| Crystal | Case | Method | Remark | Result |
|---|---|---|---|---|
| a-HfO$_{2}$ with F coverage of 6.7 nm⁻² | Cl atom (bonded to Al, and to Hf of the surface) of intact adsorbed AlMe2Cl, at a coverage of 0.84/nm² | HSE06 ΔSCF on r²SCAN+rVV10 geometries | its lab check passed, but had no case like this; one small patch, and a learned potential made the glass; the surface is metastable, as it has a lower form | Cl 2p3/2 BE (vs. E$_{vac}$ of the adsorbate-free surface, one-point calibration to experiment) 204.71 eV |
| bare Cu(100) | Cl atom (in Cl5Si2; bonded to Si; Cl-Si 2.08 Å) of reacted Si2Cl6 (split into Cl5Si2 (on Cu) and Cl (on Cu)), coverage 0.99 per nm² | PBEsol ΔSCF on r²SCAN+rVV10 geometries | its lab check passed, but had no case like this; other products may be lower | BE(Cl 2p3/2) relative to the Fermi edge with single-line experimental calibration 199.71 eV |